LaBeN2 in Immm was studied in r²SCAN, where its formation enthalpy equals -1.11 eV atom⁻¹.
Within r²SCAN, Sb2O2BrCl in Pm is found to have a formation enthalpy of -1.18 eV atom⁻¹.